Computed values

ZnCdI4 in No. 115; r²SCAN+D3(BJ); cell parameter a: 4.256 Å; length of lattice vector c: 12.76 Å
palmierite-type V2Ba3O8, Pt substituting for vanadium, 1 in 4; DFT-HSE06; cell parameter a: 5.854 Å; length of lattice vector c: 21.31 Å; average distance from the dopant site to its 4 nearest neighbors: 1.892 Å; relative change in mean atomic volume: 0.535 %
Sn2Mn in No. 140, Ta substituting for Mn, 1 in 8; DFT-r2SCAN; cell parameter a: 6.795 Å; length of lattice vector c: 5.516 Å; average distance from the dopant site to its 10 nearest neighbors: 2.881 Å; relative change in mean atomic volume: -0.964 %
AuScMg in No. 189, Pt substituting for Au (next to 3 Mg and 6 Sc), 1 in 9; DFT-r2SCAN; cell parameter a: 7.364 Å; length of lattice vector c: 3.823 Å; average distance from the dopant site to its 9 nearest neighbors: 2.829 Å; relative change in mean atomic volume: -0.585 %
AgScP2Se6, S substituting for Se in a sheet, 1 in 18; DFT-r2SCAN; cell parameter a: 6.481 Å; thickness d from the bottommost to the topmost atom: 3.556 Å; mean separation between the doped site and its nearest neighbour (NN): 2.028 Å; ΔA_atom/A_atom: -0.488 %
PdTiGe in No. 157, Ta substituting for Ti, 1 in 9; DFT-r2SCAN; cell parameter a: 6.583 Å; length of lattice vector c: 3.734 Å; average distance from the dopant site to its 11 nearest neighbors: 2.865 Å; relative change in mean atomic volume: 0.106 %
Cd5ZnSe4Te2 in Cm; DFT-r2SCAN; cell parameter a: 16.21 Å; cell parameter along the b axis: 4.381 Å; length of lattice vector c: 10.45 Å
La3PdSn3Ge2 in P-62m; DFT-r2SCAN; cell parameter a: 7.733 Å; length of lattice vector c: 4.444 Å; ρ_calc: 7.392 g/cm3; mean nearest-neighbor separation: 2.989 Å; minimum interatomic distance: 2.893 Å